DFT results

r2SCAN gives P1 Pd6 Si1 Sr2 (R-3m) a 4d orbital population per Pd atom (occupied states) of 9.4, a Pd 4d-band center vs. E_F (occupied states) of -3.18 eV, a 3p orbital population per Si atom (occupied states) of 3.0, a Si 3p-band center vs. E_F (occupied states) of -3.57 eV, a 3p orbital population per P atom (occupied states) of 3.8 and a P 3p-band center vs. E_F (occupied states) of -4.50 eV.
r2SCAN gives Al1 La8 Zn2 (C2/m) a 3p orbital population per Al atom (occupied states) of 2.0 and an Al 3p-band center vs. E_F (occupied states) of -1.40 eV.
r2SCAN+U predicts that Cu1 F6 Sn1 (C2/c) has a 3d orbital population per Cu atom (occupied states) of 9.0, a barycentre of the filled part of the Cu 3d band referenced to the valence band edge E_v of -2.77 eV, a 5s orbital population per Sn atom (occupied states) of 0.5, a barycentre of the filled part of the Sn 5s band referenced to the valence band edge E_v of -6.88 eV, a 5p orbital population per Sn atom (occupied states) of 0.6 and a barycentre of the filled part of the Sn 5p band referenced to the valence band edge E_v of -4.29 eV.
r2SCAN predicts that Ge2 Pt3 Sn2 (C2/m) has a 5d orbital population per Pt atom (occupied states) of 9.0, a Pt 5d-band center vs. E_F (occupied states) of -3.98 eV, a 5s orbital population per Sn atom (occupied states) of 1.5, a Sn 5s-band center vs. E_F (occupied states) of -7.33 eV, a 5p orbital population per Sn atom (occupied states) of 2.4 and a Sn 5p-band center vs. E_F (occupied states) of -3.34 eV.
r2SCAN predicts that Co1 Ir1 Sn1 Ti1 (F-43m) has a 5s orbital population per Sn atom (occupied states) of 1.3, a barycentre of the filled part of the Sn 5s band referenced to the valence band edge E_v of -9.29 eV, a 5p orbital population per Sn atom (occupied states) of 3.1 and a barycentre of the filled part of the Sn 5p band referenced to the valence band edge E_v of -4.57 eV.
r2SCAN gives Ag1 Zn1 (Cmmm) a 4d orbital population per Ag atom (occupied states) of 9.9, an Ag 4d-band center vs. E_F (occupied states) of -5.36 eV, a 3d orbital population per Zn atom (occupied states) of 10 and a Zn 3d-band center vs. E_F (occupied states) of -7.82 eV.
r2SCAN+rVV10 gives C5H5CuIN3O (C2/c) a 3d orbital population per Cu atom (occupied states) of 9.8, a barycentre of the filled part of the Cu 3d band referenced to the valence band edge E_v of -1.70 eV, a 2p orbital population per C atom (occupied states) of 2.3, a barycentre of the filled part of the C 2p band referenced to the valence band edge E_v of -7.14 eV, a 2p orbital population per O atom (occupied states) of 4.7 and a barycentre of the filled part of the O 2p band referenced to the valence band edge E_v of -4.70 eV.
r2SCAN gives Ba1 Fe2 Ga3 (Cmcm) a 5p orbital population per Ba atom (occupied states) of 5.9, a Ba 5p-band center vs. E_F (occupied states) of -13.90 eV, a 3d orbital population per Fe atom (occupied states) of 6.7, a Fe 3d-band center vs. E_F (occupied states) of -2.78 eV, a 4s orbital population per Ga atom (occupied states) of 1.2 and a Ga 4s-band center vs. E_F (occupied states) of -6.78 eV.
r2SCAN predicts that Hf2 Zr13 (P-1) has a 5d orbital population per Hf atom (occupied states) of 3.1, a Hf 5d-band center vs. E_F (occupied states) of -1.45 eV, a 4d orbital population per Zr atom (occupied states) of 3.1 and a Zr 4d-band center vs. E_F (occupied states) of -1.50 eV.
r2SCAN+rVV10 gives C26H10F2N4Se2 (P-1) a 2p orbital population per C atom (occupied states) of 2.6, a barycentre of the filled part of the C 2p band referenced to the valence band edge E_v of -5.42 eV, a 1s orbital population per H atom (occupied states) of 0.7, a barycentre of the filled part of the H 1s band referenced to the valence band edge E_v of -6.21 eV, a 2p orbital population per N atom (occupied states) of 3.5 and a barycentre of the filled part of the N 2p band referenced to the valence band edge E_v of -4.01 eV.
r2SCAN+rVV10 predicts that C4H4N2OS (P2_1/c) has a 2p orbital population per C atom (occupied states) of 2.3, a barycentre of the filled part of the C 2p band referenced to the valence band edge E_v of -5.67 eV, a 1s orbital population per H atom (occupied states) of 0.5, a barycentre of the filled part of the H 1s band referenced to the valence band edge E_v of -6.90 eV, a 2p orbital population per O atom (occupied states) of 4.6 and a barycentre of the filled part of the O 2p band referenced to the valence band edge E_v of -3.59 eV.
r2SCAN predicts that Ba3 Ca3 Mn2 N8 (P2_12_12_1) has a 5p orbital population per Ba atom (occupied states) of 5.9, a barycentre of the filled part of the Ba 5p band referenced to the valence band edge E_v of -13.03 eV, a 3d orbital population per Mn atom (occupied states) of 5.0, a barycentre of the filled part of the Mn 3d band referenced to the valence band edge E_v of -4.56 eV, a 2p orbital population per N atom (occupied states) of 4.4 and a barycentre of the filled part of the N 2p band referenced to the valence band edge E_v of -3.19 eV.